Simulation summary

Within transition-state theory on r2SCAN+rVV10 (no better than guessing on published processes), the initial uptake of tricarbonyl(trimethylenemethane)ruthenium after the inhibitor acetic acid (100 Pa; a full layer wherever it stays) on bare Mo(110) vs. a-SiO2 (4.1 OH/nm²) (precursor gas at 10 Pa) (remark: this method missed its lab check on sticking probabilities; first steps on ideal surfaces, not a film's selectivity; one patch of a glass that a learned potential made; the reference surface relaxed to a lower form; the slab has a lower form; this approach missed its lab check on selectivity; uptake on SiO2 may be too high) is found to have a log10 of the relative uptake rate on Mo(110) versus SiO2 at 150 °C of 16.0.